BaCa3Si2O8 (P-3)
functional: r2SCAN
energy of formation: -3.3 eV per atom

Rh₅Be₄Ge (C2/m, #12)
functional: r2SCAN
energy of formation: -0.7 eV per atom

CaFeO₃ (P2₁/m, #11)
functional: r2SCAN+U
energy of formation: -2.1 eV per atom

MnWCl5 (P-6)
functional: r2SCAN+U
energy of formation: -1.2 eV per atom

Li₂NiW₂O₈ (P1̄, #2)
functional: r2SCAN+U
energy of formation: -2.2 eV per atom

CsZr₂F₉ (P321, #150)
functional: PBE
energy of formation: -3.6 eV per atom

CsTlTe₃ (P2₁/c, #14)
functional: r2SCAN+rVV10
energy of formation: -0.5 eV per atom

GdRu₄Si₃B (P4/nmm, #129)
functional: PBE
energy of formation: -0.6 eV per atom